At the DFT-PBEsol level, SnO2 (space group P3221) (remark: without LO-TO splitting) shows a highest optical phonon frequency at Γ of 752 1/cm. Measurements on SnO2 (rutile, P42/mnm) find a highest zone-centre phonon of 776 cm⁻¹ (B2g Raman).

According to DFT (r2SCAN), In₂Al₂SbAs₃ (space group Pm, No. 6) (remark: doubtful: it includes the strain energy of another functional's geometry) has a ΔHf of -0.42 eV per atom.

At the DFT-PBE level, ordered MnSe₀.₅Te₀.₅ (space group P6̄m2, No. 187) shows an a of 3.921 Å, a unit-cell parameter c of 6.339 Å, a mass density of 6.225 g/cc, an average distance from each atom to its closest neighbor of 2.733 Å, a shortest center-to-vertex distance in the Mn coordination polyhedron of 2.701 Å and a maximum first-shell bond length around manganese of 2.946 Å.

According to DFT-PBEsol, V₂CSi (space group R3̄m, No. 166) ((0001)-plane biaxial strain: +2.25%) has a strain perpendicular to the (0001) plane of -1.825 %.

According to PBE+D3(BJ), 2H-tin(IV) sulfide has a softest optical mode frequency at q = 0 (negative if unstable) of 200.0 1/cm and a mean clamped-ion dielectric constant of 8.066. In experiments on SnS2 (P-3m1), the electronic permittivity is 7.6 (in the basal plane, infrared reflectivity).

According to SevenNet-l3i5 (machine-learned potential), In₂GeSiO₇ (space group Cm, No. 8) ((010)-plane biaxial strain: +2%) has a strain energy of 6.048 meV per atom and a half-trace of the in-plane stress tensor (compression negative) of 3.801 GPa.

At the DFT-PBEsol level, terbium mononitride (space group Fm3̄m, No. 225) (+1.6% uniaxial deformation along [111], cell otherwise fixed) shows a magnetization M of 3.03 μB/atom. As measured, unstrained TbN (Fm-3m) has a saturation moment per atom of 3.15 μB (0 K).

According to optB86b-vdW+U, lithium gallium oxide (space group P4mm, No. 99) has a calculated Eg of 0.00 eV. When LiGaO2 (Pna21) is measured, the band gap is 5.2 eV.

At the DFT-PBEsol level, lanthanum scandate (space group P3m1, No. 156) (remark: doubtful: the cell is unstable against strain in DFT) shows a c11 of 202.2 GPa, a c12 of 157.7 GPa, a c13 of 83.67 GPa, a c33 of 142.2 GPa and a c44 of 66.85 GPa.

At the revPBE+D3 level, trigonal Se (space group P3221) (-2.25% uniaxial strain along [11-20], other dimensions held) shows a softest optical mode frequency at q = 0 (negative if unstable) of 112.0 1/cm.

According to HSE06@PBE, ordered Ga₀.₅Al₀.₅N (space group P3m1, No. 156) ((0001)-plane biaxial strain: +1%) has a calculated Eg of 3.48 eV.

According to DFT-PBEsol, Ru4Ir3 (space group P3m1) (+0.75% uniaxial strain along [11-20]) has an a of 2.708 Å, a unit-cell parameter c of 30.07 Å, a mass density of 16.98 g/cc, an average distance from each atom to its closest neighbor of 2.633 Å, a shortest center-to-vertex distance in the Ir coordination polyhedron of 2.640 Å and a maximum first-shell bond length around iridium of 2.728 Å.